Simulation summary

With DD-RSH-CAM, we obtain for the point defect Fe_i in rutile MgF2 (remark: a lower state may be missing; less sure for a partly filled d or f shell; the host's gap may be too wide; the guest may have taken a host atom's site; this method missed its lab check) an ε(-1/-2) − E_v of 13.91 eV and an E_c − ε(-1/-2) of 0.31 eV. With r2SCAN+rVV10, we obtain for Ti-substituted Pca2₁ HfO2, 12.5% of cation sites ((111) film, equibiaxial strain 0%, one SQS realization (Hf28Ti4O64), lowest unconstrained path found for polarization switching in 32 f.u.) (remark: not checked against measurements; the saddle is unconfirmed) an activation barrier for ferroelectric switching of 48.1 meV per formula unit.